DFT results

| Compound | Symmetry | Case | Method | Dilatation ΔV/V [%] |
|---|---|---|---|---|
| ordered PbSe0.8Te0.2 | R-3m | at p = 4 GPa | r²SCAN | -6.729 |
| Zn2HgMg2Se5 | I-4m2 | at p = 0.5 GPa | r²SCAN | -0.874 |
| MgZn2S3 | P3m1 | at 1 GPa | r²SCAN | -1.338 |
| BaMg2As2O8 | R-3 | at 4.5 GPa | r²SCAN | -6.714 |
| CdPb2I6 | P-31m | at p = 1.5 GPa | HSE06+D3 | -9.642 |
| BCl | P42/nmc | at 2 GPa | HSE06+D3 | -17.96 |
| GaAlN2 | R-3m | at 9 GPa | r²SCAN | -3.164 |
| InAgMg2Se4 | I-42m | at p = 3 GPa | r²SCAN | -5.215 |